Calculated properties

| Crystal | Symmetry | System | Functional | Remark | Result |
|---|---|---|---|---|---|
| TiHfO₄ | No. 7 | uniaxial strain ε = -0.5% along [100] | PBE | - | calculated smallest direct gap 2.899 eV |
| GeSi2 | P-3m1 | +3.6% biaxial strain in the (0001) plane | PBEsol | - | energy relative to the unstrained cell 31.73 meV/atom; mean in-plane stress, positive in tension 6.371 GPa |
| W3S4Se2 | - | sheet | r2SCAN | doubtful | ionization potential 5.9 eV |
| NbTa | No. 221 | under 4 GPa pressure | LAK | - | density of states within about 0.2 eV of the Fermi level 1.392 states/eV per atom; mean Fermi velocity 5.578 10⁵ m/s |